DFT results

According to DFT-r2SCAN, a substitutional lithium impurity at the zinc site (Li_Zn) (site 2 of 3) in Al3InZn4Sr2 in C222, orthorhombic (site fraction 1/12) has a N(E) within ~0.4 eV of E_F of 0.379 states/eV per atom. According to DFT-HSE06, Si substituting for Bi (site 2 of 3) in La2RhBi4 in P-4m2 (1 in 16) has a N(E) within ~0.4 eV of E_F of 0.525 states/eV per atom. At the DFT-r2SCAN level, a neutral vacant rhodium site (Va_Rh) in In2Cu2NiRhZr2 in P-4m2, tetragonal (32-site supercell) shows an average outward movement of the atoms coordinating the defect site of -0.044 angstrom and a greatest distance moved by any host atom of 0.060 angstrom. At the DFT-r2SCAN level, Be substituting for Si in zinc-blende SiGe in F-43m (1 in 16) shows a lattice constant a of 5.521 angstrom, an average distance from the dopant site to its 4 nearest neighbors of 2.242 angstrom and a change in average atomic volume of -1.188 %.